DFT results

Formula	System	Theory	Remark	Nuclear quadrupole coupling constant C_Q of ¹⁷O [MHz]	Quadrupole asymmetry parameter η
InGaZnO4 in the amorphous state	O atom (bonded to 1 In, 1 Ga and 1 Zn; 3.54 Å from the defect) at an O vacancy holding two H (charge +2; as one H on metal and a hydroxyl; the missing O was bonded to 2 Ga and 1 Zn; nearest metals Ga at 2.0 Å, Zn at 2.1 Å, Ga at 2.5 Å, Ga at 3.1 Å and In at 3.4 Å)	r2SCAN	such values missed their lab check; a learned potential made the glass	5.35	0.69